DFT results

| formula | system | method | remark | result |
|---|---|---|---|---|
| heavily doped InP (F-43m) with 3.12% substitution of P by C ([C] = 6.1×10²⁰ cm⁻³) | periodically arranged neutral impurities, cell dimensions from r2SCAN+rVV10 for the undoped crystal, no spin-orbit interaction | LAK on r2SCAN geometries | not checked against measurements | Fermi level below the valence band edge (undoped host with as many holes in jellium) 0.165 eV |
| Mn diffusion along the fcc Cu Σ3[1-10](111) STGB | - | PBEsol | the same calculation in r2SCAN missed its lab check | migration barrier of the pair of substitutional Mn and a vacancy on Cu sites (along [1-10]) 0.75 eV; migration barrier of the pair of substitutional Mn and a vacancy on Cu sites (along [11-2]) 0.75 eV |
| oxidation of the Ge–H bond in Ge(OH)3-H by H2O2 in aqueous solution | 3 extra explicit H2O, [etchant] = 1 M, multistep oxidation pathway | PBE0-D3(BJ)/SMD//B3LYP-D4 | this method missed its lab check; ωB97M-V's barriers for Ge and SiGe are far above those from measured etch rates | Gibbs energy barrier at 25 °C (largest rise from the reactants or any minimum reached first) 124.7 kJ/mol; log10 of the Eyring rate per bond in s⁻¹ (25 °C, 1 mol/L of etchant) -9.1 |
| otherwise H-covered Si(001)-2×1 | band of the Si-H stretch of SiH bonded to Ge and two Si (one mode per cell) at the reacting site after the step GeH4(g) → GeH3* + H* (at the two atoms of one dimer (bare Si and bare Ge)), 2.4 nm² cell | rev-vdW-DF2 | the product may have lower forms | mean length of the stretching bonds 1.506 Å |